First-principles data

Within r²SCAN+rVV10, Sr2Cu2ZrSe5 [C2/m, #12] is found to have a lowest antisite pair formation energy of 1.13 eV.
Within r²SCAN+rVV10, AgHg2InSe4 [I-42m, #121] (elements: metals) is found to have a lowest antisite pair formation energy of 0.15 eV.
Ni3Si4 [Pnma, #62] (elements: metals) was studied in DFT (r2SCAN), where its lowest antisite pair formation energy equals 0.77 eV.
BaZrTe3 [Pnma, #62] was studied in r²SCAN+rVV10, where its lowest antisite pair formation energy equals 3.15 eV.
SmMnSi2 [Cmcm] was studied in DFT (r2SCAN), where its lowest antisite pair formation energy equals 1.60 eV.
V3WTe7Se [R3m, #160] was studied in r²SCAN+rVV10, where its lowest antisite pair formation energy equals 0.56 eV.
Within DFT (r2SCAN), Ag2CdSiTe4 [I-42m, #121] is found to have a lowest antisite pair formation energy of 0.12 eV.
Within r²SCAN+rVV10, CuIn2AsTe2 [I-4m2, #119] is found to have a lowest antisite pair formation energy of 0.54 eV.
Within DFT (r2SCAN), Zr5Zn39 [C2/m, #12] is found to have a lowest antisite pair formation energy of 2.07 eV.
Within DFT (r2SCAN), Ho5Os2Te2 [Cmce, #64] is found to have a lowest antisite pair formation energy of 2.17 eV.
La3Pd6Al2 [Im-3m, #229] was studied in DFT (r2SCAN) (remark: another defect is cheaper), where its lowest antisite pair formation energy equals 1.10 eV.
Hf2ZrN4 [Cmcm, #63] was studied in DFT (r2SCAN), where its lowest antisite pair formation energy equals 0.30 eV.
CaCo2As2 [I4/mmm] was studied in r²SCAN+rVV10, where its lowest antisite pair formation energy equals 3.17 eV.
Within r²SCAN+rVV10, HgCd2Te2Se [Cmc2_1, #36] is found to have a lowest antisite pair formation energy of -0.08 eV.
Within r²SCAN+rVV10, CuHg2InSe4 [Cm, #8] is found to have a lowest antisite pair formation energy of -0.15 eV.
MgTiPt2 [P4/mmm, #123] was studied in DFT (r2SCAN), where its lowest antisite pair formation energy equals 0.64 eV.